First-principles data

| compound | space group | system | functional | remark | D(E) averaged from about 0.2 eV below to about 0.2 eV above EF [states/eV per atom] |
|---|---|---|---|---|---|
| InCuAu | - | thin film exposing the (001) face, about 14 Å thick (on the ordered crystal's own axes), with Sn for the outermost In | HISS | doubtful | 0.304 |
| Ni2YMgSi2 | P-3m1 | (11-20) facet, 8.1 Å film | DFT-LDA | - | 0.657 |